| Formula | System | Theory | Remark | ΔH(298 K) of reaction [kJ/mol] | Free energy change ΔG for the reaction at 298 K, 1 bar [kJ/mol] | Free energy change ΔG for the reaction at 500 K, 1 bar [kJ/mol] | Free energy change ΔG for the reaction at 700 K, 1 bar [kJ/mol] |
|---|---|---|---|---|---|---|---|
| gas-phase reaction Co(iPr-amd)2 + NH3 → Co(NH2)(iPr-amd) + HiPr-amd | iPr-amd: N,N'-diisopropylacetamidinato | ωB97M-V//PBE0-D3(BJ) | not checked against measurements | 99.9 | 83 | 68 | 53 |